First-principles data

1. cubic Ti<sub>2</sub>Co intermetallic in Fd-3m, cubic, (110) surface, top layer Ti<sub>3</sub>Co<sub>2</sub>, then Ti<sub>2</sub>Co: DFT (r2SCAN) work function 3.76 eV
2. tetragonal BaZnPF in P4/nmm, tetragonal, V<sub>P</sub>, in the growth that favours it most: r2SCAN with HSE06 band edges (remark: further charges may be stable) formation energy with Fermi level in mid gap 0.74 eV
3. triclinic AlPSe<sub>3</sub>S (021) surface in P1, triclinic, top layer SeS, then AlP, from the bulk band edges: r2SCAN+rVV10 ionization energy 6.80 eV
4. orthorhombic Mg<sub>2</sub>VN<sub>3</sub> (magnesium vanadium nitride) in Cmc2<sub>1</sub>, orthorhombic, Mg<sub>i</sub>: r2SCAN with HSE06 band edges (remark: further charges may be stable) transition level above valence band (+2/+1) 2.10 eV, transition level below conduction band (+2/+1) 0.96 eV
5. monoclinic Ba<sub>2</sub>CaAl<sub>2</sub>P<sub>4</sub> (barium calcium aluminum phosphide) in C2/m, monoclinic, Al<sub>Ca</sub>: r2SCAN+rVV10 with HSE06 band edges transition level above valence band (+1/0) 1.00 eV, transition level below conduction band (+1/0) 0.02 eV
6. tetragonal Cu<sub>2</sub>MgSnSe<sub>4</sub> (copper magnesium tin selenide) in I-4, tetragonal, Li<sub>Mg</sub>: r2SCAN with HSE06 band edges transition level above valence band (0/-1) 0.05 eV, transition level below conduction band (0/-1) 0.92 eV
7. Gd2Si2O7 in Pnma, (210) surface, ending in O over O, from the bulk band edges: DFT (r2SCAN) electron affinity 2.92 eV
8. trigonal potassium fluorogermanate (0001) surface, top layer K, then 3 F, from the bulk band edges: hybrid DFT (HSE06) ionization energy 9.53 eV
9. triclinic Ba<sub>2</sub>Cu<sub>2</sub>FeF<sub>12</sub> (barium copper iron fluoride) in P-1, triclinic, (010) surface, top layer F, then F and BaCuF: DFT (r2SCAN) work function 7.11 eV
10. monoclinic Sc<sub>6</sub>Bi<sub>5</sub>Te (scandium bismuth telluride) in C2/m, monoclinic, (131) surface, top layer Sc<sub>6</sub>Bi<sub>5</sub>Te, then Sc<sub>6</sub>Bi<sub>5</sub>Te: r2SCAN+rVV10 surface energy 0.63 J/m2
11. tetragonal CuCdF<sub>4</sub> (copper cadmium fluoride) in I4/mcm, tetragonal, (100) surface, top layer 2 F, then CuCd: DFT (r2SCAN) outer atoms move out from slab middle (F) -0.05 Å
12. tetragonal ZnBeSi<sub>2</sub>N<sub>4</sub> in I-4, tetragonal, Al<sub>Be</sub>, in the growth that favours it most: r2SCAN with HSE06 band edges formation energy with Fermi level at valence band top (charge +1) -2.81 eV, formation energy with Fermi level at valence band top (charge 0) 1.90 eV
13. orthorhombic Cd<sub>2</sub>ZnTe<sub>2</sub>Se in Cmc2<sub>1</sub>, orthorhombic, F<sub>Te</sub>: r2SCAN+rVV10 with HSE06 band edges transition level above valence band (+1/-1) 1.17 eV, transition level below conduction band (+1/-1) 0.58 eV
14. calcium metagermanate garnet, Ge<sub>i</sub>: r2SCAN with HSE06 band edges (remark: further charges may be stable) zero phonon line (electron capture at charge +3) 2.62 eV, relaxation energy (electron capture at charge +3) 1.32 eV, mean phonon energy (electron capture at charge +3) 48 meV, lower bound on the Huang Rhys factor (electron capture at charge +3) 27.5, classical barrier to nonradiative capture (electron capture at charge +3) 0.32 eV, emission peak if radiative (electron capture at charge +3) 1.29 eV
15. chalcopyrite ZnGeSb2 in I-42d, (001) surface, ending in half a plane of Sb over ZnGe, from the bulk band edges: hybrid DFT (HSE06) electron affinity 4.19 eV
16. hexagonal WAl<sub>2</sub> intermetallic in P6<sub>4</sub>22, hexagonal, (0001) surface, top layer WAl<sub>2</sub>, then WAl<sub>2</sub>: DFT (r2SCAN) tensile surface stress averaged over directions 3.2 N/m
17. monoclinic C<sub>9</sub>H<sub>7</sub>NO<sub>4</sub>Zn in C2/c, monoclinic, V<sub>N</sub>: r2SCAN+rVV10 with HSE06 band edges unpaired electrons (charge +1) 0.00, unpaired electrons (charge 0) 1, unpaired electrons (charge -1) 0.00
18. hexagonal K<sub>2</sub>HfH<sub>6</sub> (potassium hafnium hydride) in P-62m, hexagonal, V<sub>H</sub>, site 3g at 0.69 0 0.5, in equilibrium with the phases into which the crystal would decompose: r2SCAN with HSE06 band edges formation energy with Fermi level at valence band top (charge +1) -2.09 eV, formation energy with Fermi level at valence band top (charge 0) 0.72 eV, formation energy with Fermi level at valence band top (charge -1) 5.31 eV
19. BN<sub>0.964</sub>As<sub>0.036</sub> in P6<sub>3</sub>/mmc, hexagonal, chemically disordered alloy: r2SCAN+rVV10 (remark: The cell didn't keep the structure that is given, since its atoms moved up to 1.1 Å from their sites and the atoms of one kind of site moved 0.17 Å together, so its values are those of a distorted form) mixing energy 47.6 meV/atom, interaction parameter 2.762 eV per shared site, density 2.28 g/cm³, volume above Vegard's law 7.6 %
20. SiC, As migration by the vacancy mechanism, 3C, on Si's site, paired with a vacancy of Si, charge 0, unpaired electrons: 1: hybrid DFT (HSE06) (remark: In earlier runs, with structures that HSE06 relaxed itself, its barrier was 4.90 eV, so r2SCAN's may not suit this or the later methods; this method missed its lab check) migration barrier (in all three dimensions) 4.80 eV
21. AgSiTeO6 in C2/c, (010) surface, ending in Si over 2 O and 2 O, from the bulk band edges: DFT (r2SCAN) electron affinity 5.55 eV
22. rhombohedral Ca<sub>2</sub>NiSi (calcium nickel silicide) in R3m, rhombohedral: r2SCAN+rVV10 volume 26.0 Å³/atom
23. Ti2Ni in Fd-3m, (110) surface, ending in Ti2Ni over Ti: DFT (r2SCAN) work function 3.86 eV
24. CaSnO3 in R-3, interstitial Sn: r2SCAN with HSE06 band edges (remark: further charges may be stable) transition level above valence band (+4/+2) 2.86 eV, transition level below conduction band (+4/+2) 1.93 eV, transition level above valence band (+2/0) 3.81 eV, transition level below conduction band (+2/0) 0.99 eV